We ran PBEsol (partly with r²SCAN force constants) + T-matrix and Boltzmann transport on Fe(i) in zinc monoxide (ZnO) (defect conc. 1E20/cm3, q = +3, 5 unpaired e⁻, excl. free-carrier scattering) (remark: the same calculation in r2SCAN missed its lab check on dopants that give free carriers; the defect's scattering is probably a little low; leaves out scattering by the defect's spin or reorientation; the longest shear waves are probably too slow) and found that its average inverse phonon lifetime due to defects at 0.5 THz is 0.20 ns⁻¹ and its average inverse phonon lifetime due to defects at 1 THz is 2.9 ns⁻¹.
When an O atom (bonded to 1 In, 1 Ga and 1 Zn; 3.10 Å from the defect) at an O vacancy (charge +2; the missing O was bonded to 1 In, 1 Ga and 1 Zn; nearest metals In at 2.1 Å, Zn at 2.3 Å, Ga at 2.6 Å, Ga at 3.7 Å and Ga at 3.9 Å) in amorphous InGaZnO_x (In/Ga/Zn molar ratio 1/2/1) is calculated with r²SCAN (remark: not checked against measurements; a learned potential made the glass; without the cell's charged background, about 0.2 eV higher per unit of positive charge; with the core hole its sign may differ), the O 1s XPS binding energy shift (initial-state approximation) referenced to the mean of all O sites in the defect-free film is -0.11 eV and the initial-state O 1s core-level binding energy shift relative to the same atom in the defect-free structure is 0.51 eV.
When a Zn atom (bonded to 4 O; 2.52 Å from the defect) at interstitial H (charge +1; as a hydroxyl; nearest metals Zn at 2.5 Å, In at 2.7 Å, Zn at 3.0 Å, Zn at 3.1 Å and Ga at 3.4 Å) in amorphous InGaZnO4 of low density (5.24 g/cm³) is calculated with r²SCAN (remark: such values missed their lab check; a learned potential made the glass; includes a lasting rearrangement of the glass), the C_Q (e²qQ/h) of ⁶⁷Zn is 19.2 MHz and the asymmetry ηQ of the quadrupole coupling tensor is 0.82.
When a Ga dangling bond (backed by three N) with added Cl near the interface of SiO2 on GaN(1-100) (0.6 Å into the GaN from interface 1) is calculated with HSE (remark: one site in one model; shallow levels aren't counted; a lower structure may be missing; the passivant also bonds to other atoms; its depth differs with its charge), the charge state with minimum formation energy at the GaN VBM is 2 e and the lowest-energy charge state with the Fermi level at the GaN CBM is 0.00 e.
We ran r²SCAN on substitutional Si–V_Al pair diffusion along the Σ3 (112)[1-10] symmetric tilt grain boundary in CsCl-type IrAl (remark: not checked against measurements) and found that its segregation energy of the defect from the IrAl lattice interior (negative = trapped at the boundary) is 0.07 eV.
When Os on Al's site in α-Al2O3 (R-3c) (charge 0, spin 1/2, about C3 symmetry, nucleus: Al with 6 O at 1.85 to 1.97 Å, 2.81 Å from the atom with the most spin, mean of 3 alike) is calculated with PBEsol on HSE06 geometries (remark: the isotropic part lacks core polarization), the a_iso(²⁷Al) is 7.42 MHz and the axial part b of the aluminum-27 hyperfine interaction (A∥ = A_iso + 2b) is 0.72 MHz.
When Y(In) in bixbyite diindium trioxide (In(C2) site, q = +2, without phonon-carrier scattering, n_def = 1e20 cm⁻³) is calculated with PBEsol (partly with r²SCAN force constants) + T-matrix and Boltzmann transport (remark: the same calculation in r2SCAN missed its lab check on dopants that give free carriers), the LTC at 300 K with the defect modelled solely by its mass difference ΔM is 12.7 W/(m K).
We ran HSE06 on r²SCAN geometries on a Zn atom (bonded to 4 O and 1 H; to 4 O without the defect; 1.53 Å from the defect) at an O vacancy holding two H (charge +2; as one H on metal and a hydroxyl; the missing O was bonded to 2 Ga and 2 Zn; nearest metals Zn at 1.5 Å, Ga at 1.9 Å, Zn at 2.2 Å, Ga at 2.3 Å and Ga at 3.3 Å) in amorphous InGaZnO_x (In/Ga/Zn molar ratio 1/3/2) (remark: such values missed their lab check; a learned potential made the glass) and found that its C_Q (e²qQ/h) of ⁶⁷Zn is -20.2 MHz.
We ran G0W0@ωB97X-D3(BJ)//ωB97X-D3(BJ) on gaseous CHBr2 (name: dibromomethyl radical) (remark: not checked against measurements) and found that its binding energy of the occupied level numbered 7 from the HOMO, degenerate sets counted once is 15.7 eV, its binding energy of the occupied level numbered 8 from the HOMO, degenerate sets counted once is 20.0 eV, its binding energy of the occupied level numbered 9 from the HOMO, degenerate sets counted once is 20.8 eV, its binding energy of the occupied level numbered 10 from the HOMO, degenerate sets counted once is 24.9 eV and its binding energy of the occupied level numbered 11 from the HOMO, degenerate sets counted once is 26.8 eV.
We ran HSE on an intact Si-O bond near the interface of amorphous SiO2 on (-201) β-Ga2O3 (1.7 Å into the amorphous SiO2 from interface 1, total charge 0, reaction: Si-O + H2O → Si-OH + H-O) (remark: one path at one site in one model; the bonds that change differ from those named; not checked against measurements) and found that its relative energy of the initial state (zero: separated neutral site and H2O gas molecule) is 0.79 eV, its apparent reaction barrier measured from the isolated neutral site and gaseous H2O is 0.86 eV and its final-state energy relative to the isolated neutral site and gas-phase H2O is -0.25 eV.
When an O atom (neighbours Ga at 1.81 Å (which has 4 O), Zn at 1.87 Å (3 O), Zn at 1.93 Å (4 O); 3.08 Å from the defect) at an O vacancy (charge +2; the missing O was bonded to 3 Ga; nearest metals Ga at 1.8 Å, Ga at 2.2 Å, Ga at 2.5 Å, Zn at 2.9 Å and Zn at 3.8 Å) in amorphous Ga-Zn oxide (Ga:Zn = 1:1) (1 eV broadening, energy scale calibrated to ZnO's measured peak) is calculated with r²SCAN with a full core hole (remark: such values missed their lab check; a learned potential made the glass; includes a lasting rearrangement of the glass), the onset energy of the oxygen K-edge NEXAFS spectrum at the 0.25 Mb level is 532.42 eV, the spectral centroid Ec of the oxygen K-edge absorption in the range 528 to 548 eV is 538.83 eV, the X-ray absorption peak energy Ep (O K edge, 1st of 3 peaks) is 533.9 eV, the energy of the 2nd of 3 maxima in the oxygen K-edge X-ray absorption spectrum is 535.6 eV and the energy of the 3rd of 3 peaks in the O K-edge XAS spectrum is 542.9 eV.
We ran r²SCAN+rVV10 on the ligand transfer F* + SiFCl3 → Cl* + SiF2Cl2, which hands Cl to a top Hf atom (originally bonded to 5 F and 3 O) on fluorinated monoclinic HfO2(-111), with 18.3 F per nm² (1.31 nm² cell) (remark: not checked against measurements; other bonds change too; the product has a lower form; the starting site has a lower form; the surface is metastable, as it has a lower form) and found that its reaction energy at infinite separation of both reactants and products is 0.74 eV and its E_des of the gaseous product is 0.88 eV.